Ti<sub>3</sub>Se<sub>2</sub> in I4/mmm, no. 139 | r²SCAN+rVV10 | imaginary part of the interband dielectric function at 3 eV 14 | imaginary part of the interband dielectric function at 5 eV 6.7
YPaGe<sub>2</sub>O<sub>8</sub> in I-4m2, no. 119 | DFT-r2SCAN | enthalpy of formation -2.90 eV/atom
Sr<sub>2</sub>SeO<sub>5</sub> in I4mm, no. 107 | r²SCAN shifted to the HSE06 gap | n(0) 1.78 | high-frequency dielectric constant 3.16 | refractive index at 589 nm 1.80 | optical birefringence (λ → ∞) 0.075 | birefringence value (Δn) at λ = 589 nm 0.084 | Abbe no. 44
Ba<sub>3</sub>Cd<sub>2</sub>As<sub>4</sub> in C2/m, no. 12 | r²SCAN+rVV10 | number of electrons in occupied 5p states per Ba atom 6.0 | occupied Ba 5p band center relative to the Fermi level -13.55 eV | number of electrons in occupied 4d states per Cd atom 10 | occupied Cd 4d band center relative to the Fermi level -8.89 eV | number of electrons in occupied 4s states per As atom 1.8 | occupied As 4s band center relative to the Fermi level -10.24 eV
SrMgRu<sub>2</sub>O<sub>8</sub> in P-3m1, no. 164, Mössbauer signal from 99Ru nuclei | DFT-r2SCAN | δ<sub>IS</sub> (Ru, rel. to Ru metal) 0.46 mm/s | electric quadrupole interaction parameter eQV_zz for ruthenium 0.32 mm/s | V<sub>zz</sub> at the Ru nucleus 4.18 ×10²¹ V/m² | η<sub>Q</sub>(Ru) 0.02
Pb2HgCl4 in C2/m | r²SCAN+rVV10 | electron band mass 0.31 m0
Sc<sub>6</sub>As<sub>3</sub>PS<sub>2</sub> in C2/m, no. 12 | DFT-r2SCAN | shear modulus G 67.6 GPa | Young's modulus 165 GPa | Poisson coefficient 0.22 | density 4.23 g/cm3 | bulk modulus under hydrostatic loading 96.9 GPa | universal elastic anisotropy index 0.32
La4FeGa3O12 in P-1 | r²SCAN+U shifted to the HSE06 gap | n(0) 2.10 | high-frequency dielectric constant 4.40 | refractive index at 589 nm 2.14 | optical birefringence (λ → ∞) 0.031 | birefringence value (Δn) at λ = 589 nm 0.033 | Abbe no. 34
Ni<sub>5</sub>PdGa<sub>2</sub> in Pbam, no. 55 | DFT-r2SCAN | μ_0M_s 0.23 T | spin polarization P at the Fermi energy -61 %
Rb<sub>2</sub>SrCeBr<sub>8</sub> in P2/m, no. 10 | r²SCAN+rVV10 | m*<sub>DOS</sub> (electrons) 28 m0 | N<sub>c</sub> at 300 K 3.8e+21 cm⁻³ | energy separation between the two lowest conduction bands 0.12 eV | hole effective mass 24 m0 | DOS effective mass m*<sub>DOS</sub> (holes) 14 m0 | effective density of states at the valence band edge at 300 K 1.3e+21 cm⁻³
LiAcPd2Ge2 in P-3m1, no. 164 | DFT-r2SCAN | d<sub>NN</sub>(Pd–Ge) 2.50 Å | d<sub>NN</sub>(Li–Pd) 2.69 Å | d<sub>NN</sub>(Ac–Ge) 3.27 Å
K2AgAuH6 in I4/mmm | DFT-r2SCAN | enthalpy of formation -0.17 eV/atom
K<sub>3</sub>Cu(CN)<sub>4</sub> in R3c, no. 161 | DFT-r2SCAN | average QTAIM atomic volume of K 21.4 Å^3 | average QTAIM atomic volume of Cu 13.8 Å^3 | average QTAIM atomic volume of C 14.0 Å^3 | average QTAIM atomic volume of N 22.7 Å^3
LaMg2Au2Ge2 in R-3m | DFT-r2SCAN | imaginary part of the interband dielectric function at 3 eV 18 | imaginary part of the interband dielectric function at 5 eV 7.2
Sr<sub>3</sub>NiGe<sub>2</sub>O<sub>8</sub> in P-3m1, no. 164 | DFT-HSE06 | calculated minimum direct band gap 5.25 eV
Ba<sub>2</sub>GeP<sub>2</sub> in P2<sub>1</sub>/c, no. 14 | r²SCAN with spin–orbit coupling | spin splitting ΔE<sub>VB</sub> 0.00 meV | linear-in-k valence-band spin-splitting parameter 0.00 eV Å | spin splitting Δ<sub>CB</sub> 0.00 meV | spin-splitting parameter α of the conduction band 0.00 eV Å
Ti<sub>3</sub>TaN<sub>2</sub> in Cmcm, no. 63 | DFT-r2SCAN | V<sub>zz</sub> at the Ta nucleus 26.0 ×10²¹ V/m² | η<sub>Q</sub>(Ta) 0.68 | magnitude of e²qQ/h at the Ta site 1992 MHz | highest Ta NQR frequency 406 MHz
VWB<sub>2</sub> in Amm2, no. 38 | DFT-r2SCAN | intraband plasma frequency 5.72 eV | rms electron group velocity at E<sub>F</sub> 5.32 ×10⁵ m/s | λ × ρ<sub>0</sub> 8.67 ×10⁻¹⁶ Ω m² | lowest plasma frequency ω<sub>p</sub> 4.93 eV | largest principal plasma frequency 6.20 eV | resistivity scaling figure of merit ρλ for the best axis 7.48 ×10⁻¹⁶ Ω m²
HfAgIn in Pmmn, no. 59 | DFT-r2SCAN | imaginary part of the interband dielectric function at 0.5 eV 40 | imaginary part of the interband dielectric function at 0.75 eV 33 | imaginary part of the interband dielectric function at 1 eV 26 | imaginary part of the interband dielectric function at 1.25 eV 20 | imaginary part of the interband dielectric function at 1.5 eV 17 | imaginary part of the interband dielectric function at 2 eV 16
C13H8Br2ClN3O2 in P-1 | r²SCAN+rVV10 | hole eff. mass (5° from [110]) 4.5 m0 | hole eff. mass (29° from [1−11]) 6.1 m0 | hole eff. mass (21° from [1−1−1]) 7.4 m0
CaCuGe<sub>2</sub>O<sub>6</sub> in P2<sub>1</sub>/c, no. 14 | DFT-r2SCAN | bulk-to-shear modulus ratio 2.26 | v<sub>l</sub> 6.00 km s⁻¹ | shear-wave speed c<sub>s</sub> 3.17 km s⁻¹ | average elastic wave velocity v<sub>m</sub> 3.54 km s⁻¹ | Debye temperature 464 K | minimum lattice thermal conductivity 1.3 W/(m·K)
ScCr<sub>4</sub>Al<sub>8</sub> in I4/mmm, no. 139 | DFT-r2SCAN | mean Cr spin moment together with the spin it induces in its surroundings 2.84 μ_B
Ni<sub>2</sub>SbSe<sub>3</sub> in R-3m, no. 166 | r²SCAN+rVV10 | V<sub>zz</sub> at the Sb nucleus -3.42 ×10²¹ V/m² | η<sub>Q</sub>(Sb) 0.00 | magnitude of e²qQ/h at the Sb site 44.9 MHz | highest Sb NQR frequency 13.5 MHz | V<sub>zz</sub> at the Se nucleus 4.86 ×10²¹ V/m² | η<sub>Q</sub>(Se) 0.57
HfNi<sub>2</sub>Al<sub>5</sub> in I4/mmm, no. 139 | DFT-r2SCAN | number of electrons in occupied 5d states per Hf atom 3.6 | occupied Hf 5d band center relative to the Fermi level -2.43 eV | number of electrons in occupied 3d states per Ni atom 9.0 | occupied Ni 3d band center relative to the Fermi level -2.45 eV | number of electrons in occupied 3p states per Al atom 2.2 | occupied Al 3p band center relative to the Fermi level -4.09 eV